At the r2SCAN level, Co3TiO8 [Immm] shows a magnetic moment of 0.25 Bohr magnetons per atom.
According to r2SCAN, Au1 La1 Pd4 [#216] has a magnetic moment of 0.00 Bohr magnetons per atom.